Computed values

1. Lu<sub>2</sub>NbVO<sub>8</sub> in C2, #5: HSE06+BSE reflectance at 589 nm 15.87 %, refractive index at 589 nm 2.324